Calculated properties

Compound; Space group; Theory; Remark; Energy of mixing from HfTiTa2Ge2 and ZrTiTa2Ge2 in the I4mm structure [meV/atom]
HfZrTi2Ta4Ge4; Amm2; MACE-MPA-0 (machine-learned potential); doubtful: the cell and its end members may not have kept one structure; 0.535